Crystal  Theory  Remark  ΔEr (each adsorbed species calculated separately) [eV]
reaction N2H4* + O* → NH2NH* + OH* on the Mo(111) surface  r2SCAN+rVV10//rev-vdW-DF2  not checked against measurements  -0.64